With r2SCAN, we obtain for orthorhombic Cu₃Ho₄Os (Pmn2₁) a volume per atom of 20.8 A^3/atom.
With r2SCAN, we obtain for trigonal CsLiO₈Rb₂W₂ (P3̄m1) a magnetic moment per atom of 0.00 μB per atom.
Calculations on monoclinic I₂N₂NbY (P2/c) with r2SCAN+D4 yield a volume per atom of 25.1 A^3/atom.
With r2SCAN+U fit to orders, we obtain for Mn2CrCl6 (Pnnm) (transition: Curie) a Curie-Weiss temperature from energy mapping of -76 K.